fluorinated wurtzite ZnO(0001), with 5.6 bridging F per nm², etch step *ZnF2 + *O + HF(g) + H2O(g) → *ZnF2-F + *O-H + H2O(g), where F is shared with Zn and Zn (HF splitting its H-F bond over ZnF2 and O, with H2O as the proton's relay), 1.08 nm² cell | r2SCAN+rVV10 (remark: the polar slab has an unscreened field) | QTAIM charge of the reacting Zn atom in the transition state: 1.41 e | QTAIM charge of the reacting F atom in the transition state: -0.78 e